First-principles data

With r²SCAN, we obtain for Li2CaAs2 (I4/mmm, tetragonal) a total magnetic moment per atom of 0.00 Bohr magnetons per atom.

With r2SCAN with spin-orbit coupling, we obtain for BiTeI (bismuth telluroiodide) (P3m1, trigonal) a r2SCAN Rashba coefficient α_R at the CBM of 2.73 eV Å, a fraction of the CBM spin texture along a single axis (r2SCAN) of 50 %, a r2SCAN overall share of conduction-band-edge spins along a single axis of 50 % and a valley splitting at the valence band maximum (r2SCAN) of 0.000 meV.

Calculations on Mn7Ga (Im-3m, cubic) with r²SCAN yield an atomic volume of 14.8 Å³/atom.

Calculations on KFe2P2 (I4/mmm, tetragonal) with r2SCAN+rVV10 yield a shear elastic modulus of 31.5 GPa and a tensile modulus of 76 GPa.

Calculations on PdSb2 (I4/mmm) with r²SCAN yield a volumetric mass density of 7.92 g/cm³, an energy relative to competing phases of 202 meV/atom, a cohesion energy of 3.21 eV atom⁻¹ and a density of states at the Fermi energy of 0.31 per eV per atom. Experimentally, PdSb2 (pyrite, Pa-3) has a density of 8.625 g/cm³ (298 K).

Calculations on Mg3TeS2 (Cmc21) (metal: Mg) with r²SCAN yield a reduction limit V_red (vs. Mg) of 0.00 V, a first-step Mg uptake capacity of 0 mAh/g, an anodic limit vs. Mg of 1.05 V and a Mg capacity of the first oxidation step of 101 mAh/g.

Calculations on NaBa2ThAs3 (Cc, monoclinic) with r2SCAN+rVV10 yield a volumetric mass density of 5.98 g/cm³ and a cohesion energy of 4.27 eV atom⁻¹.

Calculations on Li2Si (R-3m, rhombohedral) with r²SCAN yield an atomic volume of 16.8 Å³/atom.